Relaxed structures from a DFT study of the reaction O-WF5* + MeNH2 → O-WF4(NHMe)* + HF (co-reactant's ligand exchange; following O-H* + WF6 → O-WF5* + HF; the grafted W is bonded to one O of the surface) on α-cristobalite SiO2(101) with 4.9 single silanols per nm²

They can include metastable forms, forms that only their symmetry keeps from distorting, and reference structures, such as a clean host or a free molecule. Many lattices were held, and may come from another functional. Learned potentials proposed many of the starting structures, and made any amorphous part.

A slab (1 C, 5 F, 20 H, 1 N, 64 O, 32 Si and 1 W atoms), relaxed in r2SCAN+rVV10 with the first 40 atoms held:
124
Lattice="12.8567 0 0 -2.0524 12.6918 0 0 0 25" pbc="T T F"
H 7.08 2.814 6
H 3.353 5.987 6
H -0.375 9.16 6
H 8.755 12.333 6
H 1.73 0.184 6.474
H 10.859 3.357 6.474
H 7.132 6.53 6.474
H 3.405 9.703 6.474
O 5.86 1.102 7.332
O 2.133 4.275 7.332
O 11.262 7.448 7.332
O 7.535 10.621 7.332
Si 6.589 2.542 7.355
Si 2.862 5.715 7.355
Si -0.866 8.888 7.355
Si 8.264 12.061 7.355
Si 2.254 0.294 7.843
O 9.266 0.518 7.774
Si 11.383 3.467 7.843
O 5.539 3.691 7.774
Si 7.656 6.64 7.843
O 1.812 6.864 7.774
Si 3.929 9.813 7.843
O 10.942 10.037 7.774
O 0 2.816 7.898
O 9.129 5.989 7.898
O 5.402 9.162 7.898
O 1.675 12.335 7.898
Si 5.232 0.017 8.345
O 2.383 1.84 8.29
Si 1.505 3.19 8.345
O 11.512 5.013 8.29
Si 10.634 6.363 8.345
O 7.785 8.186 8.29
Si 6.907 9.536 8.345
O 4.058 11.358 8.29
O 7.806 2.577 8.414
O 4.078 5.75 8.414
O 0.351 8.923 8.414
O 9.48 12.096 8.414
Si 9.109 1.721 8.847
Si 1.648 8.065 8.85
Si 10.777 11.238 8.849
O 10.41 2.677 8.866
Si 5.376 4.891 8.853
O 6.681 5.845 8.866
O 2.954 9.018 8.869
O -0.772 12.189 8.867
O 5.267 0.643 9.835
O 1.563 3.837 9.82
O 10.656 6.997 9.831
O 6.92 10.161 9.835
O 8.946 1.135 10.345
O 5.171 4.296 10.34
O 1.422 7.494 10.344
O 10.546 10.667 10.339
O 0.181 2.107 11.208
Si 4.635 0.356 11.288
Si 0.928 3.542 11.268
O 9.258 5.335 11.29
Si 10.042 6.75 11.304
O 5.584 8.452 11.314
Si 6.34 9.876 11.312
O 1.846 11.61 11.252
O -0.115 4.717 11.632
O 3.599 1.526 11.675
O 9.042 7.954 11.686
O 5.296 11.066 11.689
Si -1.73 10.831 11.84
Si 9.494 1.358 11.854
Si 5.71 4.47 11.859
Si 1.981 7.634 11.854
O -0.263 10.164 11.92
O 7.184 3.828 12.007
O 3.452 6.991 11.969
O 10.957 0.723 12.076
O 9.597 2.915 12.241
O -1.567 12.388 12.246
Si 12.508 1.074 12.346
O 5.82 6.019 12.277
O 2.098 9.182 12.323
Si 1.246 10.556 12.33
O 5.826 0.391 12.395
O 2.095 3.562 12.389
Si 8.698 4.258 12.367
O 11.241 6.738 12.394
Si 4.971 7.397 12.391
O 7.529 9.954 12.395
Si 5.132 12.286 12.713
O 8.449 0.57 12.816
Si 3.403 2.695 12.782
O 4.698 3.657 12.831
Si -0.317 5.854 12.769
O 0.974 6.836 12.846
Si 8.842 9.101 12.822
O 10.134 10.071 12.856
O -0.148 1.774 13.806
O 1.332 11.284 13.778
O 8.739 4.856 13.869
O 5.07 8.044 13.856
H 0.743 1.71 14.181
O 3.045 2.065 14.238
O -0.591 5.158 14.211
H 9.579 5.158 14.23
H 2.982 5.407 14.246
O 4.936 11.666 14.242
H -0.433 4.207 14.272
O 8.657 8.486 14.303
H 4.327 7.756 14.504
H 7.779 8.164 14.533
H 1.679 10.779 14.521
H 3.597 1.354 14.584
H 2.197 7.533 15.012
C 3.057 5.696 15.295
N 3.072 7.166 15.376
F 3.145 10.215 15.637
H 3.996 5.303 15.688
F 5.192 0.113 15.751
H 2.223 5.238 15.838
W 4.46 11.508 15.995
H 3.13 7.472 16.342
F 5.64 10.138 16.328
F 7.737 0.086 16.513
F 3.906 11.446 17.767

A slab (1 C, 5 F, 20 H, 1 N, 64 O, 32 Si and 1 W atoms), relaxed in r2SCAN+rVV10 with the first 40 atoms held:
124
Lattice="12.8567 0 0 -2.0524 12.6918 0 0 0 25" pbc="T T F"
H 7.08 2.814 6
H 3.353 5.987 6
H -0.375 9.16 6
H 8.755 12.333 6
H 1.73 0.184 6.474
H 10.859 3.357 6.474
H 7.132 6.53 6.474
H 3.405 9.703 6.474
O 5.86 1.102 7.332
O 2.133 4.275 7.332
O 11.262 7.448 7.332
O 7.535 10.621 7.332
Si 6.589 2.542 7.355
Si 2.862 5.715 7.355
Si -0.866 8.888 7.355
Si 8.264 12.061 7.355
Si 2.254 0.294 7.843
O 9.266 0.518 7.774
Si 11.383 3.467 7.843
O 5.539 3.691 7.774
Si 7.656 6.64 7.843
O 1.812 6.864 7.774
Si 3.929 9.813 7.843
O 10.942 10.037 7.774
O 0 2.816 7.898
O 9.129 5.989 7.898
O 5.402 9.162 7.898
O 1.675 12.335 7.898
Si 5.232 0.017 8.345
O 2.383 1.84 8.29
Si 1.505 3.19 8.345
O 11.512 5.013 8.29
Si 10.634 6.363 8.345
O 7.785 8.186 8.29
Si 6.907 9.536 8.345
O 4.058 11.358 8.29
O 7.806 2.577 8.414
O 4.078 5.75 8.414
O 0.351 8.923 8.414
O 9.48 12.096 8.414
Si 9.11 1.722 8.847
Si 10.772 11.236 8.849
O 10.411 2.678 8.866
Si 5.38 4.894 8.853
O 6.681 5.85 8.865
Si 1.65 8.065 8.854
O 2.953 9.022 8.868
O -0.772 12.183 8.87
O 5.25 0.612 9.849
O 1.554 3.813 9.835
O 10.679 7.021 9.814
O 6.917 10.169 9.829
O 8.937 1.154 10.347
O 10.484 10.664 10.329
O 5.203 4.322 10.354
O 1.456 7.485 10.352
O 0.169 2.089 11.24
O 9.232 5.326 11.184
Si 4.615 0.393 11.314
Si 0.912 3.528 11.285
Si 10.012 6.744 11.25
O 5.475 8.536 11.298
Si 6.286 9.938 11.292
O 1.764 11.678 11.361
O 3.625 1.62 11.65
O -0.135 4.71 11.625
O 8.98 7.931 11.602
O 5.291 11.162 11.643
Si 11.047 10.796 11.838
Si 9.465 1.381 11.862
Si 5.711 4.54 11.879
Si 1.934 7.664 11.889
O -0.346 10.117 11.871
O 10.922 0.732 12.086
O 7.183 3.921 12.103
O 3.414 7.061 12.113
O 9.591 2.944 12.239
Si 8.728 4.305 12.344
O 5.819 6.107 12.256
O 2.03 9.223 12.312
O -1.632 12.345 12.268
O 5.785 0.407 12.435
Si 12.475 1.053 12.367
O 2.059 3.555 12.429
O 11.177 6.734 12.372
Si 4.949 7.46 12.395
O 7.465 9.943 12.394
Si 1.125 10.566 12.352
Si -0.374 5.856 12.747
O 8.405 0.635 12.823
Si 3.415 2.751 12.798
O 4.672 3.764 12.842
O 0.904 6.847 12.834
Si 8.758 9.043 12.762
O 10.05 10.015 12.843
Si 5.107 12.316 12.758
O -0.181 1.734 13.834
O 8.946 5.019 13.794
O 5.076 8.093 13.894
O 1.027 11.087 13.88
O 3.141 2.071 14.245
H 9.839 4.951 14.162
O -0.739 5.158 14.173
H 5.97 8.246 14.235
O 8.396 8.314 14.167
O 4.983 11.612 14.223
H 1.511 11.85 14.233
H 0.68 1.606 14.253
H -0.365 4.286 14.346
H 8.694 7.405 14.291
H 3.871 1.653 14.722
H 3.909 9.455 14.948
H 2.472 10.263 14.927
F 2.686 12.458 15.36
N 3.272 10.02 15.516
F 6.657 1.019 15.584
W 4.457 11.881 15.999
H 2.354 8.272 16.266
F 5.505 10.346 16.329
C 2.79 9.199 16.646
F 5.821 12.487 17.109
H 2.038 9.754 17.202
H 3.627 8.963 17.302
F 3.475 11.733 17.568

A slab (1 C, 5 F, 20 H, 1 N, 64 O, 32 Si and 1 W atoms), relaxed in r2SCAN+rVV10 with the first 40 atoms held:
124
Lattice="12.8567 0 0 -2.0524 12.6918 0 0 0 25" pbc="T T F"
H 7.08 2.814 6
H 3.353 5.987 6
H -0.375 9.16 6
H 8.755 12.333 6
H 1.73 0.184 6.474
H 10.859 3.357 6.474
H 7.132 6.53 6.474
H 3.405 9.703 6.474
O 5.86 1.102 7.332
O 2.133 4.275 7.332
O 11.262 7.448 7.332
O 7.535 10.621 7.332
Si 6.589 2.542 7.355
Si 2.862 5.715 7.355
Si -0.866 8.888 7.355
Si 8.264 12.061 7.355
Si 2.254 0.294 7.843
O 9.266 0.518 7.774
Si 11.383 3.467 7.843
O 5.539 3.691 7.774
Si 7.656 6.64 7.843
O 1.812 6.864 7.774
Si 3.929 9.813 7.843
O 10.942 10.037 7.774
O 0 2.816 7.898
O 9.129 5.989 7.898
O 5.402 9.162 7.898
O 1.675 12.335 7.898
Si 5.232 0.017 8.345
O 2.383 1.84 8.29
Si 1.505 3.19 8.345
O 11.512 5.013 8.29
Si 10.634 6.363 8.345
O 7.785 8.186 8.29
Si 6.907 9.536 8.345
O 4.058 11.358 8.29
O 7.806 2.577 8.414
O 4.078 5.75 8.414
O 0.351 8.923 8.414
O 9.48 12.096 8.414
Si 9.109 1.723 8.846
Si 5.381 4.894 8.849
Si 10.774 11.232 8.847
O 10.409 2.677 8.866
O 6.679 5.855 8.862
Si 1.648 8.067 8.851
O 2.956 9.018 8.866
O -0.775 12.185 8.868
O 5.228 0.624 9.847
O 1.55 3.805 9.835
O 10.69 7.023 9.813
O 6.923 10.19 9.826
O 8.927 1.15 10.347
O 5.222 4.311 10.342
O 10.512 10.598 10.306
O 1.448 7.501 10.352
O 9.284 5.307 11.188
O 5.502 8.516 11.242
Si 4.586 0.408 11.317
O 0.162 2.138 11.313
Si 0.947 3.552 11.313
Si 10.043 6.735 11.256
Si 6.312 9.912 11.285
O 1.758 11.682 11.342
O -0.088 4.76 11.632
O 8.992 7.908 11.611
O 3.62 1.631 11.704
O 5.291 11.103 11.7
Si 9.508 1.364 11.845
Si 11.083 10.773 11.81
Si 5.739 4.531 11.862
Si 1.957 7.687 11.875
O -0.308 10.104 11.905
O 10.952 0.699 12.034
O 7.217 3.913 12.077
O 3.434 7.052 12.056
O 9.616 2.92 12.247
O 5.869 6.108 12.214
O -1.598 12.332 12.155
Si 8.76 4.287 12.338
Si 4.97 7.435 12.329
O 2.095 9.243 12.306
O 5.813 0.418 12.397
Si 12.507 1.024 12.383
O 2.111 3.61 12.426
O 11.203 6.749 12.382
O 7.479 9.915 12.396
Si 1.162 10.58 12.384
Si 5.122 12.342 12.701
O 8.449 0.603 12.821
O 4.703 3.801 12.836
Si -0.333 5.891 12.759
Si 8.79 9.032 12.76
O 10.072 10.013 12.825
Si 3.446 2.777 12.864
O 0.935 6.898 12.852
O 8.97 4.994 13.794
O 5.077 8.092 13.827
O -0.128 1.542 13.891
O 1.232 11.108 13.897
H 9.864 4.927 14.161
O -0.692 5.21 14.194
H 5.964 8.184 14.206
O 8.432 8.32 14.178
O 3.377 2.198 14.342
H 8.752 7.419 14.31
O 4.954 11.725 14.259
H 0.594 11.904 14.3
H 0.577 1.029 14.364
H -0.211 4.413 14.447
H 3.725 9.315 14.535
H 2.812 1.405 14.563
H 2.414 10.361 14.726
F 1.932 0.164 14.773
N 3.193 9.849 15.238
H 1.957 8.173 15.572
F 3.103 12.494 15.932
W 4.529 11.346 15.979
F 5.713 9.928 16.068
C 2.569 8.863 16.157
H 3.347 8.308 16.68
F 5.726 12.487 16.784
H 1.943 9.385 16.877
F 3.89 10.828 17.645

A slab (1 C, 5 F, 20 H, 1 N, 64 O, 32 Si and 1 W atoms), relaxed in r2SCAN+rVV10 with the first 40 atoms held:
124
Lattice="12.8567 0 0 -2.0524 12.6918 0 0 0 25" pbc="T T F"
H 7.08 2.814 6
H 3.353 5.987 6
H -0.375 9.16 6
H 8.755 12.333 6
H 1.73 0.184 6.474
H 10.859 3.357 6.474
H 7.132 6.53 6.474
H 3.405 9.703 6.474
O 5.86 1.102 7.332
O 2.133 4.275 7.332
O 11.262 7.448 7.332
O 7.535 10.621 7.332
Si 6.589 2.542 7.355
Si 2.862 5.715 7.355
Si -0.866 8.888 7.355
Si 8.264 12.061 7.355
Si 2.254 0.294 7.843
O 9.266 0.518 7.774
Si 11.383 3.467 7.843
O 5.539 3.691 7.774
Si 7.656 6.64 7.843
O 1.812 6.864 7.774
Si 3.929 9.813 7.843
O 10.942 10.037 7.774
O 0 2.816 7.898
O 9.129 5.989 7.898
O 5.402 9.162 7.898
O 1.675 12.335 7.898
Si 5.232 0.017 8.345
O 2.383 1.84 8.29
Si 1.505 3.19 8.345
O 11.512 5.013 8.29
Si 10.634 6.363 8.345
O 7.785 8.186 8.29
Si 6.907 9.536 8.345
O 4.058 11.358 8.29
O 7.806 2.577 8.414
O 4.078 5.75 8.414
O 0.351 8.923 8.414
O 9.48 12.096 8.414
Si 9.107 1.722 8.846
Si 5.382 4.893 8.85
Si 10.774 11.236 8.847
O 10.411 2.674 8.868
O 6.68 5.854 8.865
Si 1.65 8.065 8.85
O 2.953 9.022 8.87
O -0.772 12.185 8.871
O 1.551 3.806 9.836
O 10.687 7.013 9.819
O 6.933 10.184 9.825
O 5.22 0.616 9.853
O 8.904 1.152 10.342
O 5.224 4.306 10.342
O 1.452 7.486 10.348
O 10.518 10.642 10.326
O 9.309 5.278 11.206
O 5.52 8.492 11.232
Si 4.619 0.387 11.338
O 0.181 2.104 11.29
Si 0.947 3.532 11.307
Si 10.052 6.714 11.265
Si 6.313 9.901 11.283
O 1.773 11.662 11.36
O -0.1 4.718 11.649
O 9 7.882 11.627
O 3.625 1.584 11.75
O 5.29 11.087 11.683
Si 9.481 1.333 11.844
Si 11.065 10.781 11.838
Si 5.755 4.518 11.86
Si 1.977 7.639 11.87
O -0.319 10.117 11.926
O 10.94 0.669 11.978
O 3.458 7.027 12.042
O 7.227 3.889 12.072
O 5.887 6.089 12.222
O 9.618 2.884 12.268
Si 4.994 7.422 12.332
O 2.091 9.202 12.302
Si 1.175 10.533 12.347
O -1.611 12.329 12.265
O 5.829 0.379 12.416
Si 12.47 1.027 12.36
O 2.113 3.583 12.418
Si 8.77 4.258 12.352
O 11.224 6.741 12.381
O 7.484 9.896 12.392
O 8.451 0.56 12.823
O 4.715 3.781 12.83
Si -0.33 5.865 12.767
O 0.957 6.85 12.846
Si 8.783 9.009 12.772
O 10.067 9.997 12.836
Si 5.128 12.276 12.759
Si 3.454 2.772 12.861
O -0.236 1.657 13.846
O 8.965 4.967 13.807
O 5.08 8.081 13.819
O 1.173 11.09 13.891
H 9.852 4.9 14.188
O -0.694 5.198 14.206
H 5.947 8.234 14.219
O 8.441 8.305 14.191
H 8.716 7.388 14.313
O 4.973 11.619 14.254
O 3.369 2.254 14.37
H 0.292 1.124 14.459
H -0.233 4.388 14.453
H 3.661 9.398 14.453
H 1.912 10.756 14.467
H 2.82 1.504 14.641
H 0.295 12.094 14.565
F 1.819 0.102 15.005
H 1.797 8.289 15.321
N 3.234 9.827 15.279
F 3.081 12.68 15.675
C 2.475 8.812 16.002
W 4.322 11.312 15.96
F 5.711 10.109 16.319
H 3.156 8.074 16.44
H 1.899 9.275 16.802
F 5.384 12.506 16.926
F 3.405 10.944 17.532

A slab (1 C, 5 F, 20 H, 1 N, 64 O, 32 Si and 1 W atoms), relaxed in r2SCAN+rVV10 with the first 40 atoms held:
124
Lattice="12.8567 0 0 -2.0524 12.6918 0 0 0 25" pbc="T T F"
H 7.08 2.814 6
H 3.353 5.987 6
H -0.375 9.16 6
H 8.755 12.333 6
H 1.73 0.184 6.474
H 10.859 3.357 6.474
H 7.132 6.53 6.474
H 3.405 9.703 6.474
O 5.86 1.102 7.332
O 2.133 4.275 7.332
O 11.262 7.448 7.332
O 7.535 10.621 7.332
Si 6.589 2.542 7.355
Si 2.862 5.715 7.355
Si -0.866 8.888 7.355
Si 8.264 12.061 7.355
Si 2.254 0.294 7.843
O 9.266 0.518 7.774
Si 11.383 3.467 7.843
O 5.539 3.691 7.774
Si 7.656 6.64 7.843
O 1.812 6.864 7.774
Si 3.929 9.813 7.843
O 10.942 10.037 7.774
O 0 2.816 7.898
O 9.129 5.989 7.898
O 5.402 9.162 7.898
O 1.675 12.335 7.898
Si 5.232 0.017 8.345
O 2.383 1.84 8.29
Si 1.505 3.19 8.345
O 11.512 5.013 8.29
Si 10.634 6.363 8.345
O 7.785 8.186 8.29
Si 6.907 9.536 8.345
O 4.058 11.358 8.29
O 7.806 2.577 8.414
O 4.078 5.75 8.414
O 0.351 8.923 8.414
O 9.48 12.096 8.414
Si 9.11 1.723 8.848
Si 10.778 11.238 8.849
O 10.41 2.678 8.865
Si 5.378 4.891 8.854
O 6.679 5.849 8.866
Si 1.645 8.066 8.853
O 2.957 9.013 8.869
O -0.772 12.189 8.867
O 5.257 0.622 9.845
O 1.553 3.841 9.817
O 10.675 7.017 9.816
O 6.92 10.137 9.85
O 5.195 4.301 10.348
O 1.395 7.512 10.349
O 10.537 10.662 10.335
O 8.951 1.155 10.352
O 0.184 2.092 11.201
O 9.225 5.319 11.182
Si 4.627 0.338 11.303
Si 0.913 3.537 11.261
Si 10.017 6.731 11.254
O 5.5 8.484 11.328
Si 6.313 9.882 11.323
O 1.848 11.586 11.29
O -0.151 4.698 11.616
O 8.991 7.92 11.622
O 3.594 1.522 11.673
O 5.315 11.102 11.699
Si 11.103 10.821 11.844
Si 9.487 1.384 11.864
Si 5.695 4.483 11.88
Si 1.917 7.634 11.874
O -0.288 10.159 11.933
O 3.392 6.987 11.971
O 10.946 0.749 12.099
O 7.18 3.886 12.088
O 9.593 2.945 12.255
Si 8.716 4.299 12.341
O 5.79 6.045 12.28
O -1.601 12.375 12.261
O 5.815 0.389 12.414
Si 12.505 1.078 12.356
O 2.082 3.572 12.375
O 11.18 6.718 12.376
Si 4.903 7.388 12.369
O 2.062 9.172 12.37
O 7.488 9.898 12.436
Si 1.213 10.555 12.383
O 8.436 0.613 12.821
Si 3.382 2.695 12.776
O 4.676 3.662 12.831
Si -0.378 5.831 12.752
O 0.907 6.811 12.834
Si 8.823 9.039 12.781
O 10.08 10.052 12.831
Si 5.131 12.307 12.751
O -0.129 1.785 13.807
O 8.908 5.027 13.789
O 1.196 11.288 13.815
O 5.024 7.95 13.885
H 0.77 1.729 14.167
O 2.993 2.06 14.221
H 9.801 4.984 14.161
O -0.749 5.12 14.168
H 8.612 7.377 14.25
O 8.628 8.343 14.234
H -0.405 4.231 14.32
H 4.299 8.445 14.301
O 4.979 11.685 14.258
H 3.496 1.309 14.556
H 1.774 11.088 14.567
H 6.055 9.241 14.927
F 3.853 9.667 15.495
H 7.118 10.328 15.56
N 6.261 9.814 15.751
W 4.656 11.357 16.045
F 2.761 11.627 15.951
F 6.433 0.485 16.378
H 7.305 8.217 16.65
F 6.323 12.008 16.662
C 6.495 8.906 16.895
H 5.581 8.348 17.093
H 6.76 9.493 17.772
F 4.445 10.701 17.763

A slab (1 C, 5 F, 20 H, 1 N, 64 O, 32 Si and 1 W atoms), relaxed in r2SCAN+rVV10 with the first 40 atoms held:
124
Lattice="12.8567 0 0 -2.0524 12.6918 0 0 0 25" pbc="T T F"
H 7.08 2.814 6
H 3.353 5.987 6
H -0.375 9.16 6
H 8.755 12.333 6
H 1.73 0.184 6.474
H 10.859 3.357 6.474
H 7.132 6.53 6.474
H 3.405 9.703 6.474
O 5.86 1.102 7.332
O 2.133 4.275 7.332
O 11.262 7.448 7.332
O 7.535 10.621 7.332
Si 6.589 2.542 7.355
Si 2.862 5.715 7.355
Si -0.866 8.888 7.355
Si 8.264 12.061 7.355
Si 2.254 0.294 7.843
O 9.266 0.518 7.774
Si 11.383 3.467 7.843
O 5.539 3.691 7.774
Si 7.656 6.64 7.843
O 1.812 6.864 7.774
Si 3.929 9.813 7.843
O 10.942 10.037 7.774
O 0 2.816 7.898
O 9.129 5.989 7.898
O 5.402 9.162 7.898
O 1.675 12.335 7.898
Si 5.232 0.017 8.345
O 2.383 1.84 8.29
Si 1.505 3.19 8.345
O 11.512 5.013 8.29
Si 10.634 6.363 8.345
O 7.785 8.186 8.29
Si 6.907 9.536 8.345
O 4.058 11.358 8.29
O 7.806 2.577 8.414
O 4.078 5.75 8.414
O 0.351 8.923 8.414
O 9.48 12.096 8.414
Si 9.109 1.721 8.848
Si 10.778 11.237 8.849
O 10.409 2.677 8.865
Si 5.378 4.891 8.851
O 6.679 5.849 8.865
Si 1.651 8.066 8.855
O 2.954 9.023 8.866
O -0.774 12.192 8.866
O 5.24 0.656 9.828
O 1.537 3.838 9.822
O 10.63 7.016 9.823
O 6.938 10.159 9.827
O 8.948 1.134 10.349
O 5.188 4.296 10.339
O 10.562 10.656 10.338
O 1.463 7.504 10.358
Si 4.584 0.443 11.284
O 0.083 2.199 11.255
Si 0.87 3.615 11.269
O 9.177 5.419 11.303
Si 9.983 6.823 11.289
O 5.444 8.597 11.346
Si 6.284 9.975 11.283
O 1.752 11.719 11.299
O 5.305 11.245 11.532
O 3.588 1.662 11.629
O -0.144 4.827 11.591
O 8.992 8.049 11.641
Si 9.457 1.412 11.861
Si 5.69 4.539 11.863
Si 1.954 7.702 11.891
Si 11.093 10.875 11.851
O -0.304 10.214 12.026
O 7.15 3.894 12.098
O 3.423 7.077 12.114
O 10.903 0.764 12.161
O 9.573 2.98 12.185
O 5.825 6.115 12.177
O -1.607 12.448 12.19
O 2.076 9.266 12.293
O 5.778 0.482 12.386
Si 12.464 1.122 12.373
O 2.025 3.633 12.403
Si 8.68 4.32 12.387
O 11.174 6.824 12.383
Si 4.966 7.461 12.411
O 7.451 10.029 12.396
Si 1.217 10.632 12.379
Si -0.379 5.945 12.746
Si 5.08 12.359 12.668
O 8.383 0.676 12.844
Si 3.362 2.798 12.769
O 4.632 3.793 12.836
O 0.905 6.925 12.845
Si 8.775 9.171 12.798
O 10.051 10.164 12.858
O 1.387 11.358 13.818
O -0.152 1.741 13.862
O 8.818 4.874 13.9
O 5.293 7.939 13.92
O 4.903 11.542 14.074
H 0.764 1.724 14.178
O 3.013 2.121 14.206
H 9.697 5.129 14.21
O -0.734 5.228 14.161
O 8.582 8.545 14.272
H -0.322 4.38 14.356
H 4.734 8.569 14.4
H 7.711 8.177 14.473
H 7.627 11.541 14.464
H 3.628 1.482 14.582
H 1.535 10.855 14.625
H 8.37 0.741 15.278
H 10.622 0.035 15.393
F 3.793 9.771 15.403
C 7.77 11.983 15.449
F 6.216 0.628 15.642
W 4.553 11.467 15.891
N 6.508 12.629 15.874
H 8.037 11.2 16.153
F 5.895 10.231 16.305
F 2.733 11.584 16.337
H 8.644 0.29 16.825
F 4.779 11.904 17.694

A slab (1 C, 5 F, 20 H, 1 N, 64 O, 32 Si and 1 W atoms), relaxed in r2SCAN+rVV10 with the first 40 atoms held:
124
Lattice="12.8567 0 0 -2.0524 12.6918 0 0 0 25" pbc="T T F"
H 7.08 2.814 6
H 3.353 5.987 6
H -0.375 9.16 6
H 8.755 12.333 6
H 1.73 0.184 6.474
H 10.859 3.357 6.474
H 7.132 6.53 6.474
H 3.405 9.703 6.474
O 5.86 1.102 7.332
O 2.133 4.275 7.332
O 11.262 7.448 7.332
O 7.535 10.621 7.332
Si 6.589 2.542 7.355
Si 2.862 5.715 7.355
Si -0.866 8.888 7.355
Si 8.264 12.061 7.355
Si 2.254 0.294 7.843
O 9.266 0.518 7.774
Si 11.383 3.467 7.843
O 5.539 3.691 7.774
Si 7.656 6.64 7.843
O 1.812 6.864 7.774
Si 3.929 9.813 7.843
O 10.942 10.037 7.774
O 0 2.816 7.898
O 9.129 5.989 7.898
O 5.402 9.162 7.898
O 1.675 12.335 7.898
Si 5.232 0.017 8.345
O 2.383 1.84 8.29
Si 1.505 3.19 8.345
O 11.512 5.013 8.29
Si 10.634 6.363 8.345
O 7.785 8.186 8.29
Si 6.907 9.536 8.345
O 4.058 11.358 8.29
O 7.806 2.577 8.414
O 4.078 5.75 8.414
O 0.351 8.923 8.414
O 9.48 12.096 8.414
Si 9.111 1.723 8.847
Si 5.378 4.89 8.85
O 10.409 2.68 8.865
O 6.678 5.851 8.866
Si 1.652 8.065 8.859
O 2.955 9.022 8.865
Si 10.774 11.236 8.85
O -0.773 12.185 8.869
O 5.237 0.634 9.839
O 1.544 3.834 9.823
O 10.674 7.02 9.816
O 6.903 10.177 9.831
O 8.953 1.151 10.349
O 5.198 4.277 10.333
O 10.499 10.658 10.332
O 1.487 7.498 10.366
O 0.159 2.121 11.238
O 9.203 5.348 11.19
Si 4.587 0.398 11.299
Si 0.9 3.562 11.273
Si 10.001 6.754 11.25
O 5.462 8.543 11.295
Si 6.271 9.945 11.293
O 1.774 11.665 11.311
O -0.15 4.745 11.609
O 8.976 7.952 11.598
O 3.584 1.61 11.652
O 5.278 11.162 11.677
Si 11.066 10.817 11.84
Si 9.478 1.397 11.863
Si 5.698 4.499 11.857
Si 1.943 7.69 11.912
O -0.328 10.155 11.906
O 10.93 0.757 12.12
O 7.176 3.894 12.099
O 9.596 2.963 12.227
O 5.817 6.077 12.177
O 3.42 7.084 12.177
O -1.63 12.371 12.247
Si 8.713 4.309 12.341
O 2.046 9.245 12.333
O 5.782 0.453 12.399
Si 12.491 1.082 12.375
O 2.058 3.61 12.4
O 11.157 6.748 12.381
Si 4.975 7.436 12.38
O 7.456 9.96 12.393
Si 1.155 10.599 12.378
Si -0.382 5.88 12.744
Si 8.761 9.073 12.744
Si 5.091 12.362 12.738
O 8.409 0.651 12.819
Si 3.377 2.752 12.791
O 4.662 3.739 12.833
O 0.892 6.872 12.833
O 10.051 10.039 12.841
O -0.127 1.751 13.838
O 8.926 5.015 13.796
O 1.092 11.271 13.834
O 5.282 8.006 13.884
H 6.231 8.01 14.093
H 0.772 1.678 14.195
O 3.029 2.11 14.234
H 9.821 4.94 14.16
O -0.749 5.173 14.166
O 8.371 8.341 14.155
O 4.909 11.745 14.247
H 8.76 7.471 14.312
H -0.338 4.322 14.359
H 1.718 11.042 14.539
H 3.636 1.481 14.653
H 4.861 9.373 15.346
F 4.788 0.221 15.586
F 2.996 10.619 15.651
F 6.882 1.091 15.916
H 6.229 10.043 15.972
W 4.348 11.979 15.996
N 5.23 9.924 16.125
F 6.062 12.054 16.796
H 5.464 8.214 17.353
C 5.007 9.205 17.397
H 3.936 9.106 17.559
F 3.761 11.818 17.751
H 5.448 9.779 18.211
